Computed values

According to r2SCAN meta-GGA, the (010) surface of CaMn2Bi2 (space group P21/m) (6.1 Å film) (remark: not the ground state; doubtful: it includes the strain energy of another functional's geometry) has a surface energy of 0.7 J/m^2.
According to MACE-MPA-0 (machine-learned potential), the (110) surface of Ba5CaMg4 (space group P4/mmm) (12.2 Å film) has a surface energy of 0.3 J/m^2.
At the MEAM (force field) level, the (001) surface of Pd2Cu (space group I4/mmm) (11.0 Å film) shows a surface energy of 1.9 J/m^2.
According to PET-OMat-S (machine-learned potential), the Rh6Mg2C (1 1 1) surface (space group Fm-3m) (t_film = 4.5 Å) has a surface energy of 1.7 J/m^2.
At the EAM (force field) level, the AlCo3Ti2 (1 0 0) surface (space group Cmmm) (t_film = 6.2 Å) shows a surface energy of 1.6 J/m^2.
According to HSE06 hybrid DFT, the VO2 (1 1 0) surface (space group Cmcm) (t_film = 14.0 Å) (remark: doubtful: it includes the strain energy of another functional's geometry) has a surface energy of 1.1 J/m^2.
According to r2SCAN meta-GGA, the SnGe3 (11-20) surface (space group R-3) (t_film = 5.2 Å) has a surface energy of 0.6 J/m^2.
According to r2SCAN+D3(BJ), the MoCs2OF5 (1 0 0) surface (space group I4mm) (t_film = 12.9 Å) (remark: doubtful: it includes the strain energy of another functional's geometry) has a surface energy of 0.2 J/m^2.
At the DFT (PBEsol) level, the (010) surface of CoNiSi2 (space group Pmc21) (5.8 Å film) shows a surface energy of 3.3 J/m^2.
At the PET-OMat-S (machine-learned potential) level, the In3AsSb2 (1 0 0) surface (space group Cmc2_1) (t_film = 8.7 Å) shows a surface energy of 0.3 J/m^2.
At the HSE06 hybrid DFT level, the Sc5MgN6 (0 1 0) surface (space group C2/m) (t_film = 14.2 Å) (remark: doubtful: it includes the strain energy of another functional's geometry) shows a surface energy of 2.7 J/m^2.
According to rev-vdW-DF2, the (110) surface of La5As4Bi (space group I4/mmm) (9.3 Å film) (remark: doubtful: it includes the strain energy of another functional's geometry) has a surface energy of 0.7 J/m^2.
According to PET-MAD-S 1.6+D3(BJ) (machine-learned potential), the Sn3K2Te5 (1 0 0) surface (space group C2/m) (t_film = 13.6 Å) has a surface energy of 0.2 J/m^2.
At the SevenNet-l3i5 (machine-learned potential) level, the AuNb5 (1 0 0) surface (space group Cmmm) (t_film = 4.6 Å) shows a surface energy of 1.5 J/m^2.
At the SCAN+rVV10 level, the RhCs4O4 (1 0 0) surface (space group I4/m) (t_film = 17.2 Å) (remark: not the ground state; doubtful: it includes the strain energy of another functional's geometry) shows a surface energy of 0.5 J/m^2.
According to DFT (PBEsol), the IrV5 (0 1 0) surface (space group Cmmm) (t_film = 18.7 Å) has a surface energy of 3.4 J/m^2.
According to HSE06 hybrid DFT, the Pd5Te (0 1 0) surface (space group C2/m) (t_film = 11.9 Å) (remark: doubtful: it includes the strain energy of another functional's geometry) has a surface energy of 1.3 J/m^2.
According to HISS+SOC, the (11-20) surface of CdGaSbSe (space group R3m) (15.1 Å film) (remark: doubtful: it includes the strain energy of another functional's geometry) has a surface energy of 0.5 J/m^2.
According to PET-MAD-S 1.6 (machine-learned potential), the Al8W3 (1 0 0) surface (space group C2/m) (t_film = 4.5 Å) has a surface energy of 2.1 J/m^2.
According to r2SCAN meta-GGA, the RhTaGe (0 1 0) surface (space group Pnma) (t_film = 7.7 Å) has a surface energy of 2.5 J/m^2.
At the r2SCAN meta-GGA level, the WBa3O6 (0 1 0) surface (space group C2/m) (t_film = 6.1 Å) shows a surface energy of 0.6 J/m^2.
At the r2SCAN+rVV10 level, the MnCr2V (1 1 0) surface (space group F-43m) (t_film = 8.0 Å) (remark: doubtful: the run may have ended in a false, metastable or unconverged electronic or spin state) shows a surface energy of 3.5 J/m^2.
According to WC, the (100) surface of Ti3InN (space group C2/m) (13.3 Å film) (remark: doubtful: it includes the strain energy of another functional's geometry) has a surface energy of 1.8 J/m^2.
According to DFT-LDA, the Au2Pt (10-11) surface (space group P-3m1) (t_film = 11.6 Å) (remark: doubtful: it includes the strain energy of another functional's geometry) has a surface energy of 2.0 J/m^2.
At the DFT (PBEsol) level, the AlAu (0 0 1) surface (space group P4/nmm) (t_film = 10.5 Å) shows a surface energy of 1.0 J/m^2.
According to EAM (force field), the Mo4Ti (10-11) surface (space group R-3m) (t_film = 11.0 Å) has a surface energy of 2.5 J/m^2.
At the r2SCAN meta-GGA level, the Ni2TiSi2 (1 0 0) surface (space group P4/nmm) (t_film = 3.6 Å) shows a surface energy of 1.9 J/m^2.
At the N12 level, the Cu2BaP4 (0 1 0) surface (space group Fddd) (t_film = 12.6 Å) (remark: doubtful: it includes the strain energy of another functional's geometry) shows a surface energy of 0.7 J/m^2.
According to MACE-MPA-0 (machine-learned potential), the CdMgSe2 (11-20) surface (space group R-3m) (t_film = 3.9 Å) has a surface energy of 0.3 J/m^2.
According to LDA+SOC, the Ag2CaS2 (11-20) surface (space group P-3m1) (t_film = 8.3 Å) has a surface energy of 0.8 J/m^2.
According to SevenNet-l3i5 (machine-learned potential), the (100) surface of CaTiF6 (space group C2/m) (12.3 Å film) has a surface energy of 0.3 J/m^2.
According to DFT (PBEsol), the CrZr2N3 (0 1 0) surface (space group Immm) (t_film = 4.5 Å) has a surface energy of 1.3 J/m^2.